First-principles data

formula; symmetry; theory; remark; ΔE relative to the P-3m1 configuration [meV/atom]
TaZr3C2; C2/m; r²SCAN+rVV10; doubtful: it includes the strain energy of another functional's geometry; -13.02